{"compound": "a-Al₂O₃/a-SiO₂ interface with a nearby oxygen vacancy", "system": "6.1 Å into the amorphous SiO2 from interface 1, total charge 0, reaction: among the atoms of Si-Si + H2O, a step that breaks O-H and forms Si-H", "method": "r2SCAN meta-GGA", "remark": "one path at one site in one model; a more direct path may be much lower; may include a change elsewhere in the stack; the top is that of the reactants' approach, before the bond breaks; the bond breaks after this top; not checked against measurements", "ΔE_TS vs. neutral site + H₂O(g) [eV]": -0.48}
{"compound": "a regular Si-O bond near the interface of nitrided SiO2 on Si(001)", "system": "0.9 Å into the amorphous SiO2 from interface 1, total charge 0, reaction: among the atoms of Si-O + H2O, a step that breaks O-H and forms Si-O and O-H", "method": "r2SCAN meta-GGA", "remark": "one path at one site in one model; a more direct path may be much lower; a higher saddle may be missing; not checked against measurements", "ΔE_TS vs. neutral site + H₂O(g) [eV]": 1.87}